Simulation summary

crystal & symmetry & method & result \\
\hline
Y2O2(O2) & C2/m & DFT (r2SCAN) & ρ 5.20 g/cc; energy relative to competing phases 1 meV/atom; E$_{coh}$ 6.50 eV per atom \\
Ti$_{2}$MoSi$_{2}$N$_{6}$ & P-3m1 & DFT (r2SCAN) & ρ 4.81 g/cc; E$_{coh}$ 6.07 eV per atom; density of states at the Fermi level 0.197 per eV per atom \\
CaReB$_{4}$ & Pbam & DFT (r2SCAN) & ρ 7.24 g/cc; energy relative to competing phases -18 meV/atom; E$_{coh}$ 6.18 eV per atom \\
RhNbO$_{4}$ & I4$_{1}$md & DFT (r2SCAN) & ρ 6.41 g/cc; energy relative to competing phases 12 meV/atom; E$_{coh}$ 5.94 eV per atom \\